Calculated properties

DFT-PBEsol gives B2GeMgO6 in R-3, rhombohedral an atomic volume of 8.7 Å3/atom.
rev-vdW-DF2 predicts that InGaO3 in Cmc21 (+2% biaxial strain in the (010) plane) has a hole effective mass (harmonic mean over directions) of 1.558 m0, an E_strained − E_unstrained of 7.104 meV atom⁻¹ and a ⟨σ_∥⟩ (tension positive) of 4.550 GPa.
AM05 predicts that La2SbSe in Fd-3m, cubic has a density of states N(E) averaged over approximately E_F ± 0.4 eV of 0.435 states/eV per atom.
DFT-HSE06 predicts that C4Fe4U in I4/m, tetragonal has a net spin moment of 0.76 μB/atom.